DFT results

Compound	Theory	Remark	Phonon-limited resistivity at 295 K [μΩ cm]	Electron mean free path at 295 K, as ρλ over the phonon-limited resistivity [nm]
CsCl-type OsZr	r2SCAN + Boltzmann transport with electron-phonon scattering	this method missed its lab check	4.04	48.9
L21 InPd2Y	RPBE + Boltzmann transport with electron-phonon scattering	the same calculation in r2SCAN missed its lab check; the lattice has imaginary phonons at 295 K in one or more functionals	21.2	5.06